Compound & Case & Theory & Remark & Result \\
\hline
amorphous indium-gallium oxide (1:5 In:Ga) & Ga atom (bonded to 3 O and 1 H; to 4 O without the defect; 1.52 Å from the defect) at an O vacancy holding one H (charge +1; as H on metal; the missing O was bonded to 3 Ga; nearest metals Ga at 1.5 Å, Ga at 1.9 Å, Ga at 3.4 Å, Ga at 3.6 Å and Ga at 3.6 Å) & HSE06 on r2SCAN geometries & such values missed their lab check; a learned potential made the glass; includes a lasting rearrangement of the glass & NQCC C_Q for Ga-71 -34.5 MHz \\
a-Ga$_{2}$O$_{3}$ & Ga atom (bonded to 6 O; 3.91 Å from the defect) at an O vacancy (charge +2; the missing O was bonded to 3 Ga; nearest metals Ga at 1.6 Å, Ga at 2.1 Å, Ga at 2.2 Å, Ga at 3.1 Å and Ga at 3.3 Å) & r²SCAN & such values missed their lab check; a learned potential made the glass; includes a lasting rearrangement of the glass & NQCC C_Q for Ga-71 -11.3 MHz; electric field gradient asymmetry parameter 0.69 \\